{"formula": "monoclinic PtNi7Ge7Si", "sg": "Cm, No. 8", "case": "+0.8% biaxial strain in the (001) plane", "xc": "SevenNet-0 (machine-learned potential)", "energy relative to the unstrained cell [meV/atom]": 0.470, "mean in-plane stress, positive in tension [GPa]": 0.696}
{"formula": "tetragonal Cd2ZnTe3", "sg": "I-4m2, No. 119", "xc": "HSE06@PBE", "calculated band gap [eV]": 1.61}